r²SCAN run on CoSi2 (space group Fm-3m, #225), B interstitial, B kicks out one Co and occupies its site, B2H6 and H2 partial pressures of 1 bar each, neglecting compound formation (remark: not checked against measurements; the lowest interstitial has a host atom off its site, which may take a high barrier to reach; in the undisturbed crystal it would dissolve less, bind to vacancies much more strongly and perhaps move faster; beyond the dilute limit, so only a formal value) finished: log₁₀ solubility of B (B/host atomic ratio) at 400 °C = 0.8, log₁₀ solubility of B (B/host atomic ratio) at 800 °C = 2.8
LAK on r2SCAN geometries run on amorphous GaZnO_x (Ga/Zn = 1/1), Ga atom (bonded to 5 O; to 4 O without the defect; 2.39 Å from the defect) at an O vacancy (charge +2; the missing O was bonded to 1 Ga and 2 Zn; nearest metals Zn at 1.9 Å, Ga at 2.4 Å, Zn at 2.4 Å, Ga at 2.7 Å and Zn at 2.8 Å) (remark: such values missed their lab check; a learned potential made the glass) finished: nuclear quadrupole coupling constant C_Q of ⁷¹Ga = -24.2 MHz
PBEsol on HSE06 geometries run on bixbyite In2O3 (space group Ia-3, #206), Zn dopant on an In site neighboring a Zn dopant on an In site, charge -1, spin 1/2, on the In site with 6 O at a mean 2.18 Å and the In site with 6 O at a mean 2.19 Å, about C1 symmetry, nucleus: In with 6 O at 2.13 to 2.25 Å, 2.25 Å from the atom with the most spin (remark: this charge is never the stable one) finished: CQ(¹¹⁵In) = 136 MHz, atomic spin population (Voronoi partitioning) = -0.002 electrons
r²SCAN run on amorphous oxide with a metal composition of In:Ga:Zn = 2:1:3, In atom (bonded to 5 O; 3.75 Å from the defect) at an O vacancy with one H 3.6 Å away (charge -1; as H on metal; the missing O was bonded to 1 In, 2 Ga and 1 Zn; the metals nearest to the vacant site are Ga at 1.3 Å, In at 1.7 Å, Zn at 2.7 Å, Ga at 3.1 Å and Zn at 3.3 Å) (remark: such values missed their lab check, which had only other elements; a learned potential made the glass; metals trap two of the electrons, and in HSE06 such forms are almost never as stable as charge +1) finished: ¹¹⁵In C_Q = -168 MHz, asymmetry parameter η of the electric field gradient tensor = 0.83
HSE06 run on O vacancy with added N near the amorphous HfO2/amorphous SiO2 interface, d_int = 2.7 Å (in a-HfO2, from interface #1) (remark: one site in one model) finished: net spin magnetic moment in charge state +1 = 0.00 μB, d(N–O), shortest bond of the N atom, q = +1 = 1.493 Å, IAO-based partial atomic charge on N at total charge +1 = -0.62 e
PBEsol run on H-terminated Si(100)-(2×1) (one H per dimer atom), band of the C-C stretch of CH3 bonded to C (mixed with the rock of CH3 bonded to C; the 2nd highest in wavenumber of 3 such; one mode per cell) at the reacting site after the step Si-H* + Mo(NtBu)2(NMe2)2 → Si-Mo(NtBu)2(NMe2)* + HNMe2, A_cell = 1.2 nm² (remark: the product may have lower forms) finished: average length of the bonds undergoing the stretching vibration = 1.532 Å
HSE06 run on ordered Ga0.25Al0.75P (space group P-43m, #215), W interstitial, ordered alloy (remark: a lower state may be missing; a further charge may be stable; this method missed its lab check) finished: minimum stable charge state = 0.00 e
r²SCAN run on hexagonal La2O3 (space group P-3m1), N on O's site, charge -1, at a 4-fold site of O, C3v symmetry finished: average distance between the defect N atom and 4 neighboring La atoms = 2.343 Å, net μ_spin = 0 μB
r²SCAN run on amorphous oxide with a metal composition of In:Ga:Zn = 1:4:1, 102 O atoms, pristine, quenched model 3 (remark: not checked against measurements; a learned potential made the glass) finished: initial-state ΔBE(O 1s), avg. of the 17 atoms bonded to 2 Ga + 1 Zn vs. avg. of all O = 0.03 eV, initial-state contribution to the oxygen 1s binding-energy shift, averaged over the 23 atoms bonded to 3 Ga and referenced to the average of all oxygen atoms = 0.05 eV, initial-state ΔBE(O 1s), avg. of the 3 atoms bonded to 3 Ga + 1 Zn vs. avg. of all O = 0.31 eV, initial-state ΔBE(O 1s), avg. of the 3 atoms bonded to 1 Ga + 2 Zn vs. avg. of all O = -0.27 eV, initial-state ΔBE(O 1s), avg. of the 5 atoms bonded to 2 In + 1 Ga vs. avg. of all O = -0.21 eV, initial-state ΔBE(O 1s), avg. of the 3 atoms bonded to 2 In + 2 Ga vs. avg. of all O = -0.04 eV
r²SCAN run on zincblende BP (space group F-43m, #216), Gd dopant on a B site finished: shortest Gd–P bond length, q = +1 = 2.44 Å, Gd off-site displacement, q = +1 = 0.81 Å, shortest Gd–P bond length, q = 0 = 2.48 Å, Gd off-site displacement, q = 0 = 0.81 Å
optB88-vdW on rev-vdW-DF2 geometries run on bare (001)-oriented monoclinic HfO2 surface, ordered monolayer of the thiol C6H5F9S (R-SH → RS* + H*, R = 1H,1H,2H,2H-perfluorohexyl, H* on a surface anion) (remark: this kind of calculation missed its lab check; at one density or more, includes a rearrangement of the surface) finished: packing density with the lowest energy per molecule among 1.9, 2.53 and 3.79 = 1.90 molecules/nm²
ωB97X-D3(BJ) run on prereaction complex for gas-phase formation of W(NH2NH)(CH3)5 and CH4 from W(CH3)6 and N2H4 by protonolysis, spin singlet finished: W–C separation for the bond that undergoes scission in the reaction = 2.23 Å, W-C MBO (bond broken on reaction) = 1.04, H–N separation for the bond that undergoes scission in the reaction = 1.01 Å, H-N MBO (bond broken on reaction) = 0.93, d(W–N) for the bond formed by the reaction = 2.31 Å, Mayer bond order (MBO) of the W–N bond created during the reaction = 0.58
r2SCAN on HSE06 geometries run on h-BN, Be dopant on a B site neighboring a Si dopant on a B site, at the measured lattice, charge -1, spin 1/2, about C1 symmetry, nucleus: Si with 3 N at 1.66 to 1.70 Å, part of the defect and with the most spin (remark: this charge is never the stable one) finished: atomic spin population (Voronoi partitioning) = 0.564 electrons
HSE06 run on GaAs, S dopant on an As site neighboring a vacant Ga site, charge -1, spin 1/2, about Cs symmetry, nucleus: As with 4 Ga at 2.45 to 2.47 Å, 4.17 Å from the atom with the most spin, mean of 2 alike (remark: the isotropic part lacks core polarization; in a test radical the isotropic part was over 25% off the all-electron value) finished: A_iso(⁷⁵As) = 6.25 MHz, ⁷⁵As anisotropic hyperfine constant b (A∥ = a + 2b) = 8.72 MHz
collision-limit rate theory on CCSD(T)//ωB97X-D3(BJ) run on the gas-phase ligand exchange ScCl3 + Ga(CH3)3 → Sc(CH3)Cl2 + Ga(CH3)2Cl (remark: not checked against measurements; no saddle was found, and the real rate may be far lower) finished: decadic logarithm of an upper limit on the reaction rate constant in cm³ per molecule per second at 100 °C in the high-pressure limit = -18.4, decadic logarithm of an upper limit on the reaction rate constant in cm³ per molecule per second at 200 °C in the high-pressure limit = -16.2, decadic logarithm of an upper limit on the reaction rate constant in cm³ per molecule per second at 300 °C in the high-pressure limit = -14.7, decadic logarithm of an upper limit on the reaction rate constant in cm³ per molecule per second at 400 °C in the high-pressure limit = -13.7
LAK on r2SCAN geometries run on amorphous InZnO_x (In/Zn = 1/2), O atom (bonded to 2 In and 2 Zn; 3.68 Å from the defect) at interstitial H (charge -1; as a hydroxyl; nearest metals Zn at 2.2 Å, Zn at 2.4 Å, Zn at 2.5 Å, Zn at 2.5 Å and Zn at 2.6 Å) (remark: such values missed their lab check; a learned potential made the glass; it may ionize in a larger cell; metals trap two of the electrons, and in HSE06 such forms are almost never as stable as charge +1; includes a lasting rearrangement of the glass) finished: ¹⁷O quadrupole coupling constant (C_Q) = -1.81 MHz
ωB97X-D3(BJ) run on the gas-phase protolysis InCl3 + H2O2 → In(OOH)Cl2 + HCl finished: distance between the newly bonded In and O atoms in the first product = 2.02 Å, Mayer bond order of the new In-O bond in the first product = 1.03, Hirshfeld charge q(In) in the first product = 0.70 e, interatomic distance R(H-Cl) of the newly created bond in the second product = 1.28 Å, second-product Mayer bond order for the newly created H–Cl bond = 0.99
LDA + Landauer transport run on Co at the Σ5 (310)[001] symmetric tilt grain boundary in fcc Ir, solute in place of Ir, solute density per area 4.28 nm⁻² (remark: the same calculation in r2SCAN missed its lab check on pure metals' clean boundaries; the solute hardly binds there; the solute's site lies off the boundary plane; the functionals differ widely on the added resistance; what a magnetic solute adds depends strongly on the functional; may not be converged) finished: additional specific resistance due to the solute = -0.073 fΩ m², resistance-area product = 0.704 fΩ m², average electron reflection coefficient = 59.2 %, Landauer conductance per unit area = 0.8410 ×10¹⁵ S/m²
HSE06 at r2SCAN's lattice run on 4H-SiC, Ga dopant on a Si site neighboring a Mg dopant on a Si site, 4H polytype, charge -1, Cs symmetry, local vibrational mode: the 2nd highest of 3, mostly of atoms other than the defect's Mg, in a phonon gap (remark: its lab check passed, but had no case like this; the ground state's spin is unsure) finished: harmonic wavenumber = 690 cm-1
rev-vdW-DF2 run on Al(acac)(CH3)2(ads) on Pt(111), acac: acetylacetonate (remark: a bond is so stretched that an adsorbate may be little more than its pieces; some starts fell apart, so it may be short-lived) finished: longest C–O bond in the adsorbed species = 1.37 Å
HSE06-D3(BJ)//r2SCAN+rVV10 run on clean In0.5Ga0.5As(110), etch step NF3(g) → F (on 1 In) + NF2 (on 1 As) (NF3 breaking its N-F bond), 1.46 nm² slab model (remark: not checked against measurements; the alloy is an ordered stand-in) finished: intrinsic activation barrier (referenced to the adsorbed reactants) = 0.32 eV, transition state energy ETS referenced to the free reactants = 0.17 eV, reverse barrier height = 1.83 eV, overall energy barrier (largest rise from any state to a later one) = 0.32 eV
harmonic transition-state theory on RPBE//rev-vdW-DF2 run on the reaction SiH3Cl* → SiH3* + Cl* on Co/Si-terminated CoSi(100) precovered with 4.3 PF3 per nm², 1.17 nm² cell (remark: it may split as it lands) finished: lg(k_fwd/s⁻¹) at 200 °C = 0.0, lg(k_fwd/s⁻¹) at 300 °C = 2.1, lg(k_fwd/s⁻¹) at 400 °C = 3.5
r²SCAN run on a-InGaZnO4 model prepared by cooling at 3 K/ps, In atom (bonded to 6 O; 3.91 Å from the defect) at an O vacancy holding one H (charge +1; as H on metal; the missing O was bonded to 1 In, 1 Ga and 1 Zn; nearest metals Zn at 1.8 Å, In at 2.0 Å, Ga at 2.5 Å, Ga at 3.3 Å and In at 3.7 Å) (remark: such values missed their lab check, which had only other elements; a learned potential made the glass; the sign means little, as η is near 1) finished: ¹¹⁵In C_Q = 81 MHz, asymmetry parameter η of the electric field gradient tensor = 0.93
r²SCAN run on ZrSiO4 (space group I4_1/amd, #141), vacant Si site, μ_tot(q = -2) = 0 μB, μ_tot(q = -3) = 1 μB, q = -2 in a metastable atomic configuration (remark: one charge is never the lowest (negative U); a lower electronic state was found; the carrier changes its orbital on the way; one vibration describes it poorly; such barriers missed their lab check, and real ones can be far lower) finished: ΔEb for hole capture, q = -3 (classical, from potential energy curves along the configuration coordinate) = 0.01 eV